Computed values

r2SCAN predicts that AlB in R3m, No. 160 has a CIE 1976 lightness of 92, a CIELAB a* of -2, a b* coordinate in CIELAB colour space of 4 and a metric chroma C*ab of 4.

r2SCAN gives Cu2P3Y2 in C2/m, No. 12 a CIE 1976 lightness of 73, a CIELAB a* of -1, a b* coordinate in CIELAB colour space of 4 and a metric chroma C*ab of 4.

r2SCAN+rVV10 gives NiTe2Zr in Cmce, No. 64 a CIE 1976 lightness of 66, a CIELAB a* of 4, a b* coordinate in CIELAB colour space of -1 and a metric chroma C*ab of 4.

r2SCAN gives YTi2CoIr in I4mm a CIE 1976 lightness of 75, a CIELAB a* of 1, a b* coordinate in CIELAB colour space of -1 and a metric chroma C*ab of 1.

r2SCAN gives Co3CrTi4 in P4/mmm, No. 123 a CIE 1976 lightness of 77, a CIELAB a* of 0.00, a b* coordinate in CIELAB colour space of -4 and a metric chroma C*ab of 4.

r2SCAN gives GaNb in Cmcm, No. 63 a CIE 1976 lightness of 76, a CIELAB a* of 2, a b* coordinate in CIELAB colour space of 3 and a metric chroma C*ab of 4.

r2SCAN+rVV10 gives AgSb2Sn2 in C2/m, No. 12 a CIE 1976 lightness of 86, a CIELAB a* of -1, a b* coordinate in CIELAB colour space of -2 and a metric chroma C*ab of 2.

r2SCAN gives ordered MgGa0.5Al4.5 in P4/mmm, No. 123 a CIE 1976 lightness of 95, a CIELAB a* of -1, a b* coordinate in CIELAB colour space of -1 and a metric chroma C*ab of 1.